formula & system & functional & remark & Si(attacked)–Si(leaving) distance [Å] & internuclear distance r between the attacked silicon and the nitrogen of the attacking molecule [Å] & distance between the N of the molecule and the transferred H [Å] & interatomic distance between the departing Si and the migrating H [Å] \\
\hline
Si52N56H16 supercell representing Si-rich amorphous SiN:H with 13 at% H & reaction Si-Si + NH3 → Si-NH2 + H-Si of one molecule with one Si-Si bond, at one 2.6 Å bond picked for a low transition state, with the attacked Si bonded to 2 N and 2 Si, and the leaving Si to 1 N and 3 Si at angles of 109°, 112° and 126° to the bond, with the molecule beside it, before it reacts & r²SCAN+rVV10 & the glass is a bond-switching model & 2.62 & 2.13 & 1.02 & 2.93 \\